Relaxed structures from a DFT study of these cases:
- cleavage on the (10-14) plane of SiC (P63mc); 4H polytype
- the (10-14) surface of SiC (P63mc); 4H polytype, cut between atomic planes 0.16 Å apart, with Si outermost on one side and C on the other

They can include metastable forms, forms that only their symmetry keeps from distorting, and reference structures, such as a clean host or a free molecule. Many lattices were held, and may come from another functional. Learned potentials proposed many of the starting structures, and made any amorphous part.

A slab (36 C and 36 Si atoms), relaxed in r2SCAN with the first 20 atoms held:
72
Lattice="3.0765 0 0 0 14.6645 0 0 0 28.8" pbc="T T F"
C 1.538 4.513 12.346
C 1.538 11.845 12.346
Si 0 0.414 12.804
Si 0 7.746 12.804
C 1.538 1.487 12.961
Si 0 4.725 13.414
C 0 9.465 13.571
Si 1.538 12.703 14.024
C 0 6.449 14.176
C 0 13.781 14.176
Si 1.538 2.35 14.634
Si 1.538 9.682 14.634
C 0 3.424 14.791
Si 1.538 6.661 15.244
C 1.538 11.401 15.401
Si 0 14.639 15.854
C 1.538 1.053 16.006
C 1.538 8.385 16.006
Si 0 4.286 16.464
Si 0 11.618 16.464
C 0 0.908 6.683
C 0 5.924 6.866
Si 1.538 5.059 6.96
C 0 14.223 6.989
Si 1.538 1.698 7.352
C 0 10.295 7.458
Si 1.538 9.435 7.57
Si 1.538 13.718 7.913
C 1.538 3.499 7.959
Si 0 6.874 8.462
C 1.538 7.929 8.636
C 1.538 0.663 8.911
Si 0 11.249 9.04
Si 0 3.793 9.093
C 1.538 12.326 9.211
Si 0 0.859 9.887
C 0 5.55 9.86
Si 1.538 8.846 10.356
C 0 9.944 10.484
C 0 2.603 10.551
Si 1.538 5.782 10.945
Si 1.538 13.135 10.966
C 0 14.181 11.18
Si 1.538 2.81 11.604
C 1.538 7.521 11.713
Si 0 10.767 12.188
C 1.538 5.36 16.616
Si 0 8.597 17.102
C 0 13.335 17.24
Si 1.538 1.918 17.649
C 0 2.971 17.795
C 0 10.337 17.876
Si 1.538 6.244 18.294
Si 1.538 13.545 18.31
C 0 7.305 18.47
C 1.538 0.619 19.03
Si 1.538 10.533 18.962
Si 0 3.869 19.435
C 1.538 4.89 19.602
C 1.538 12.32 19.749
Si 0 0.921 20.046
Si 0 8.057 20.254
C 1.538 9.15 20.346
C 0 2.603 20.809
Si 0 12.548 20.863
Si 1.538 5.767 21.291
C 0 6.675 21.478
C 0 14.352 21.568
Si 1.538 10.372 21.717
Si 1.538 2.993 21.884
C 0 11.162 22.057
Si 1.538 0.484 22.27

A slab (36 C and 36 Si atoms), relaxed in r2SCAN with the first 19 atoms held:
72
Lattice="3.0765 0 0 0 14.6645 0 0 0 29.6" pbc="T T F"
Si 0 0.414 12.804
Si 0 7.746 12.804
C 1.538 1.487 12.961
Si 0 4.725 13.414
C 0 9.465 13.571
Si 1.538 12.703 14.024
C 0 6.449 14.176
C 0 13.781 14.176
Si 1.538 2.35 14.634
Si 1.538 9.682 14.634
C 0 3.424 14.791
Si 1.538 6.661 15.244
C 1.538 11.401 15.401
Si 0 14.639 15.854
C 1.538 1.053 16.006
C 1.538 8.385 16.006
Si 0 4.286 16.464
Si 0 11.618 16.464
C 1.538 5.36 16.621
C 0 0.954 6.699
C 0 14.282 6.946
Si 1.538 1.845 7.385
Si 1.538 9.418 7.542
C 0 10.26 7.452
Si 1.538 13.79 7.905
C 1.538 3.556 8.047
C 1.538 7.847 8.53
Si 0 6.829 8.628
C 1.538 0.693 8.916
Si 0 3.821 9.023
Si 0 11.272 9.005
C 1.538 12.345 9.173
Si 0 0.906 9.896
C 0 5.536 9.91
Si 1.538 8.845 10.355
C 0 9.938 10.445
C 0 2.633 10.573
Si 1.538 13.15 10.946
Si 1.538 5.77 10.975
C 0 14.186 11.172
Si 1.538 2.814 11.595
C 1.538 7.527 11.705
Si 0 10.764 12.177
C 1.538 11.831 12.315
C 1.538 4.53 12.367
Si 0 8.622 17.099
C 0 13.337 17.236
Si 1.538 1.903 17.656
C 0 2.973 17.794
C 0 10.343 17.877
Si 1.538 6.244 18.285
Si 1.538 13.534 18.313
C 0 7.294 18.468
C 1.538 0.613 19.037
Si 1.538 10.54 18.989
Si 0 3.863 19.42
C 1.538 4.914 19.603
C 1.538 12.312 19.737
Si 0 0.883 20.069
Si 0 8.133 20.165
C 1.538 9.187 20.343
C 0 2.603 20.784
Si 0 12.471 20.85
Si 1.538 5.557 21.366
C 0 6.584 21.642
C 0 14.325 21.583
Si 1.538 2.914 21.832
Si 1.538 10.164 22.133
C 0 11.125 22.052
Si 1.538 0.384 22.344
Si 0 7.877 22.982
C 1.538 8.674 23.258

A slab (36 C and 36 Si atoms), relaxed in r2SCAN with the first 19 atoms held:
72
Lattice="3.0765 0 0 0 14.6645 0 0 0 29.6" pbc="T T F"
Si 1.538 12.703 12.961
C 0 6.449 13.112
C 0 13.781 13.112
Si 1.538 2.35 13.571
Si 1.538 9.682 13.571
C 0 3.424 13.727
Si 1.538 6.661 14.181
C 1.538 11.401 14.338
Si 0 14.639 14.791
C 1.538 1.053 14.943
C 1.538 8.385 14.943
Si 0 4.286 15.401
Si 0 11.618 15.401
C 1.538 5.36 15.558
Si 0 8.597 16.011
C 0 13.337 16.168
Si 1.538 1.91 16.621
C 0 2.989 16.773
C 0 10.321 16.773
C 0 10.267 6.404
Si 1.538 9.465 6.483
C 1.538 2.865 7.449
C 1.538 7.858 7.461
Si 0 6.929 7.662
C 1.538 1.519 7.769
Si 0 11.375 7.927
Si 0 3.635 8.13
C 1.538 12.264 8.23
Si 0 0.979 8.694
C 0 5.466 8.763
Si 1.538 8.866 9.334
C 0 9.907 9.398
C 0 2.609 9.685
Si 1.538 13.159 9.793
Si 1.538 5.728 9.903
C 0 14.263 9.988
C 1.538 7.474 10.621
Si 1.538 2.786 10.662
Si 0 10.796 11.091
C 1.538 4.532 11.331
C 1.538 11.878 11.258
Si 0 0.398 11.726
Si 0 7.732 11.721
C 1.538 1.452 11.954
Si 0 4.744 12.38
C 0 9.462 12.481
Si 1.538 6.243 17.211
Si 1.538 13.528 17.251
C 0 7.299 17.377
Si 1.538 10.533 17.882
C 1.538 0.6 18.018
Si 0 3.869 18.41
C 1.538 4.918 18.543
C 1.538 12.285 18.655
Si 0 0.86 19.048
Si 0 8.186 19.066
C 1.538 9.222 19.231
C 0 2.571 19.8
Si 0 12.372 19.763
Si 1.538 5.803 20.183
C 0 6.814 20.352
C 0 14.209 20.557
Si 1.538 2.865 20.836
C 0 11.039 20.99
Si 1.538 10.058 21.078
Si 1.538 0.104 21.373
C 1.538 4.551 21.57
Si 0 7.631 22.076
C 1.538 8.555 22.202
C 1.538 1.638 22.362
Si 0 4.921 22.619
Si 0 2.365 23.238

A slab (36 C and 36 Si atoms, net moment 2 μB), relaxed in r2SCAN with the first 19 atoms held:
72
Lattice="3.0765 0 0 0 14.6645 0 0 0 29.6" pbc="T T F"
Si 0 0.414 12.804
Si 0 7.746 12.804
C 1.538 1.487 12.961
Si 0 4.725 13.414
C 0 9.465 13.571
Si 1.538 12.703 14.024
C 0 6.449 14.176
C 0 13.781 14.176
Si 1.538 2.35 14.634
Si 1.538 9.682 14.634
C 0 3.424 14.791
Si 1.538 6.661 15.244
C 1.538 11.401 15.401
Si 0 14.639 15.854
C 1.538 1.053 16.006
C 1.538 8.385 16.006
Si 0 4.286 16.464
Si 0 11.618 16.464
C 1.538 5.36 16.621
C 0 0.918 6.688
C 0 14.232 6.979
Si 1.538 1.741 7.331
C 0 10.279 7.462
Si 1.538 9.43 7.572
Si 1.538 13.745 7.9
C 1.538 3.446 8.091
Si 0 6.822 8.539
C 1.538 7.886 8.585
C 1.538 0.679 8.911
Si 0 11.263 9.028
Si 0 3.817 9.069
C 1.538 12.335 9.196
Si 0 0.885 9.887
C 0 5.536 9.888
Si 1.538 8.846 10.348
C 0 9.939 10.464
C 0 2.618 10.571
Si 1.538 5.78 10.96
Si 1.538 13.142 10.955
C 0 14.185 11.174
Si 1.538 2.816 11.606
C 1.538 7.525 11.706
Si 0 10.762 12.179
C 1.538 11.832 12.324
C 1.538 4.532 12.359
Si 0 8.614 17.098
C 0 13.333 17.236
Si 1.538 1.904 17.662
C 0 2.973 17.784
C 0 10.338 17.875
Si 1.538 6.227 18.295
Si 1.538 13.549 18.309
C 0 7.293 18.475
C 1.538 0.613 19.038
Si 1.538 10.547 18.973
Si 0 3.845 19.422
C 1.538 4.902 19.6
C 1.538 12.308 19.737
Si 0 0.867 20.087
Si 0 8.105 20.177
C 1.538 9.194 20.346
C 0 2.593 20.78
Si 0 12.556 20.834
Si 1.538 5.492 21.386
C 0 6.568 21.634
C 0 14.34 21.574
Si 1.538 2.846 21.851
C 0 11.109 22.016
Si 1.538 10.092 22.102
Si 1.538 0.311 22.52
Si 0 7.845 22.974
C 1.538 8.66 23.267

A slab (36 C and 36 Si atoms, net moment 5.9 μB), relaxed in r2SCAN with the first 19 atoms held:
72
Lattice="3.0765 0 0 0 14.6645 0 0 0 29.6" pbc="T T F"
Si 1.538 12.703 12.961
C 0 6.449 13.112
C 0 13.781 13.112
Si 1.538 2.35 13.571
Si 1.538 9.682 13.571
C 0 3.424 13.727
Si 1.538 6.661 14.181
C 1.538 11.401 14.338
Si 0 14.639 14.791
C 1.538 1.053 14.943
C 1.538 8.385 14.943
Si 0 4.286 15.401
Si 0 11.618 15.401
C 1.538 5.36 15.558
Si 0 8.597 16.011
C 0 13.337 16.168
Si 1.538 1.91 16.621
C 0 2.989 16.773
C 0 10.321 16.773
C 0 10.24 6.398
Si 1.538 9.394 6.51
Si 0 6.789 7.43
C 1.538 2.852 7.478
C 1.538 7.858 7.535
C 1.538 1.498 7.769
Si 0 11.228 7.953
Si 0 3.658 8.137
C 1.538 12.159 8.311
Si 0 1.007 8.696
C 0 5.459 8.767
Si 1.538 8.812 9.278
C 0 9.893 9.418
C 0 2.607 9.693
Si 1.538 5.729 9.869
Si 1.538 13.169 9.852
C 0 14.257 9.982
C 1.538 7.477 10.618
Si 1.538 2.803 10.665
Si 0 10.772 11.098
C 1.538 4.543 11.33
C 1.538 11.865 11.258
Si 0 0.408 11.734
Si 0 7.724 11.712
C 1.538 1.452 11.95
Si 0 4.745 12.374
C 0 9.458 12.483
Si 1.538 6.232 17.207
Si 1.538 13.554 17.255
C 0 7.301 17.372
Si 1.538 10.555 17.872
C 1.538 0.608 18.02
Si 0 3.848 18.418
C 1.538 4.913 18.532
C 1.538 12.283 18.665
Si 0 8.174 19.046
Si 0 0.826 19.092
C 1.538 9.227 19.225
C 0 2.563 19.807
Si 0 12.468 19.772
Si 1.538 5.794 20.163
C 0 6.832 20.327
C 0 14.235 20.552
Si 1.538 2.842 20.847
Si 1.538 9.979 21.017
C 0 11.003 20.972
C 1.538 4.566 21.534
Si 1.538 14.578 21.617
Si 0 7.427 22.14
C 1.538 8.458 22.172
C 1.538 1.69 22.351
Si 0 4.828 22.6
Si 0 2.326 23.29

A slab (36 C and 36 Si atoms, net moment 2 μB), relaxed in r2SCAN with the first 20 atoms held:
72
Lattice="3.0765 0 0 0 14.6645 0 0 0 28.8" pbc="T T F"
C 1.538 4.513 12.346
C 1.538 11.845 12.346
Si 0 0.414 12.804
Si 0 7.746 12.804
C 1.538 1.487 12.961
Si 0 4.725 13.414
C 0 9.465 13.571
Si 1.538 12.703 14.024
C 0 6.449 14.176
C 0 13.781 14.176
Si 1.538 2.35 14.634
Si 1.538 9.682 14.634
C 0 3.424 14.791
Si 1.538 6.661 15.244
C 1.538 11.401 15.401
Si 0 14.639 15.854
C 1.538 1.053 16.006
C 1.538 8.385 16.006
Si 0 4.286 16.464
Si 0 11.618 16.464
C 0 0.908 6.684
C 0 5.924 6.866
Si 1.538 5.058 6.96
C 0 14.222 6.99
Si 1.538 1.698 7.352
C 0 10.294 7.459
Si 1.538 9.434 7.571
Si 1.538 13.718 7.913
C 1.538 3.498 7.959
Si 0 6.873 8.461
C 1.538 7.928 8.637
C 1.538 0.662 8.911
Si 0 11.248 9.041
Si 0 3.792 9.093
C 1.538 12.326 9.211
Si 0 0.859 9.886
C 0 5.55 9.86
Si 1.538 8.845 10.355
C 0 9.943 10.484
C 0 2.603 10.551
Si 1.538 5.782 10.944
Si 1.538 13.135 10.965
C 0 14.181 11.18
Si 1.538 2.81 11.604
C 1.538 7.521 11.714
Si 0 10.768 12.186
C 1.538 5.364 16.612
Si 0 8.604 17.104
C 0 13.332 17.242
Si 1.538 1.905 17.656
C 0 2.969 17.774
C 0 10.334 17.894
Si 1.538 6.236 18.283
Si 1.538 13.558 18.319
C 0 7.297 18.471
C 1.538 0.626 19.038
Si 1.538 10.55 18.982
Si 0 3.849 19.405
C 1.538 4.889 19.562
C 1.538 12.33 19.767
Si 0 0.892 20.086
Si 0 8.036 20.23
C 1.538 9.113 20.39
C 0 2.62 20.771
Si 0 12.607 20.889
Si 1.538 5.48 21.378
C 0 6.517 21.398
C 0 14.399 21.578
Si 1.538 10.396 21.721
Si 1.538 2.871 21.841
C 0 11.172 22.049
Si 1.538 0.362 22.525
